{"formula": "SrBaPH", "sg": "P2_1/c, monoclinic", "xc": "an optimally tuned hybrid (PBE-based, with a spin-orbit correction)", "calculated excess of the least direct gap over the band gap, by the optimally tuned hybrid [eV]": 0.29}
{"formula": "In2Cs2O3", "sg": "Pnc2, orthorhombic", "xc": "an optimally tuned hybrid (PBE-based, with a spin-orbit correction)", "calculated excess of the least direct gap over the band gap, by the optimally tuned hybrid [eV]": 0.00}